{"formula": "monoclinic Sr2AmRuO6 (strontium americium ruthenium oxide)", "sg": "P21/c, No. 14", "xc": "r2SCAN", "atomic volume [Å³/atom]": 14}
{"formula": "rhombohedral CoIn2SnO6 (cobalt indium tin oxide)", "sg": "R3, No. 146", "xc": "r2SCAN+U", "atomic volume [Å³/atom]": 12}